First-principles data

Q: What does PBEsol on HSE06 geometries give for the zirconium-vacancy pair (Zr_Hf–V_O) in HfO2 (hafnium oxide) (space group Pca2_1) (charge +1, spin 1/2, on the O site with 3 Hf at a mean 2.10 Å, about C1 symmetry, nucleus: Hf with 6 O at 2.01 to 2.22 Å, 3.92 Å from the atom with the most spin) (remark: the electron may be partly the host's own; the isotropic part lacks core polarization)?
A: The isotropic hyperfine coupling constant of ¹⁷⁷Hf is 55.1 MHz and the ¹⁷⁷Hf dipolar HFC A_dip (A∥ = A_iso + 2A_dip) is 7.40 MHz.

Task: estimate the r²SCAN + T-matrix result for iron substituting for boron (Fe_B) in cubic BAs (neutral, 1 unpaired electron) (remark: not checked against measurements; leaves out scattering by the defect's spin or reorientation; rough, as its spin state depends on the k-points).
Answer: minimum resonant phonon-scattering frequency, sharp or broad, from the phase shifts δ(ω) 1.8 THz